Simulation summary

When an ultrathin sheet of WMo3SSe7 (+2% biaxial strain in its plane) is calculated with HSE06@PBE (remark: doubtful), the electron affinity (EA) is 3.9 eV.
We ran PBE+D3 on an ultrathin sheet of BiSb3S6 (remark: doubtful) and found that its electron affinity (EA) is 3.9 eV.
We ran RPBE on an ultrathin sheet of HfPtS2Te2 (remark: doubtful) and found that its electron affinity (EA) is 4.4 eV.
When an ultrathin sheet of ordered TiSe1.5S0.5 (+4.5% biaxial strain in its plane) is calculated with PBE+rVV10L, the electron affinity (EA) is 5.7 eV.
When an ultrathin sheet of ordered MoS1.5Se0.5 is calculated with GGA-PBEsol (remark: doubtful), the electron affinity (EA) is 3.8 eV.
We ran HSEsol on a sheet of WMoSe4 and found that its electron affinity (EA) is 3.6 eV.
When a sheet of CdZnCl4 (on the lattice of MgZnCl4) is calculated with GGA-PBE, the electron affinity (EA) is 3.5 eV.
We ran LDA on an ultrathin sheet of In4N3Cl3 (remark: doubtful) and found that its electron affinity (EA) is 4.8 eV.
We ran RPBE on an ultrathin sheet of P (+1.6% uniaxial strain along a shortest lattice vector) and found that its electron affinity (EA) is 3.9 eV.
We ran HSE06@PBE on an ultrathin sheet of ZnCl2 (-2% biaxial strain in its plane) and found that its electron affinity (EA) is 2.8 eV.
When an ultrathin sheet of In3GaSe3S (+1.5% biaxial strain in its plane) is calculated with HSE06@PBE, the electron affinity (EA) is 4.2 eV.
When an ultrathin sheet of ZrSe2 (+6% uniaxial strain in its plane, at right angles to a shortest lattice vector, other dimensions held) is calculated with r²SCAN, the electron affinity (EA) is 5.1 eV.
We ran GGA-PBEsol on an ultrathin sheet of ordered Hf0.5Zr0.5Se2 (+3% uniaxial strain along a shortest lattice vector, other dimensions held) and found that its electron affinity (EA) is 5.1 eV.
When a sheet of CuAlI4 is calculated with GGA-PBE, the electron affinity (EA) is 4.2 eV.
We ran HSE06@PBE on an ultrathin sheet of NbOBrI (-1.5% biaxial strain in its plane) and found that its electron affinity (EA) is 3.9 eV.
We ran GGA-PBEsol on a sheet of Hf3ZrSe8 (+1.5% uniaxial strain along a shortest lattice vector) and found that its electron affinity (EA) is 5.1 eV.